An O atom (bonded to 1 In, 1 Ga and 1 Zn at 1.82 to 2.07 Å) (the higher in coupling of 2 such) in amorphous InGaZnO4 of low density (4.75 g/cm³) (defect-free, quenched sample 6) was studied in r²SCAN (remark: such values missed their lab check; a learned potential made the glass), where its NQCC C_Q for ¹⁷O equals 5.48 MHz and its EFG asymmetry parameter η equals 0.02.